r2SCAN on r2SCAN+rVV10 geometries gives a surface O atom (bonded to H and 2 La, and to Si of the adsorbate; donating an H bond to O; 0.2 Å above the adsorbate-free surface's top heavy atom) beside the adsorbed product of the step O-H* + Si2Cl6 → O-Si(SiCl3)Cl2* + HCl (SiCl3 = trichlorosilyl) on hydroxylated (0001) surface of hexagonal La2O3 with 10.0 OH groups per nm² (coverage 0.83 × 10¹⁴ cm⁻²) (remark: one of several forms of this termination; the surface is metastable, as it has a lower form; the product may have lower forms; a little less sure, as it converged slowly) a Bader charge on core-ionised O, counting the hole's positive charge of -0.94 e.

r2SCAN meta-GGA predicts that the N_O–Zr_Hf center in monoclinic hafnium oxide (P21/c, no. 14) (O site (4 × Hf, 2.14–2.25 Å), q = -1) has a q_Bader(O) for one atom 4.7 Å from the defect center of -1.30 e.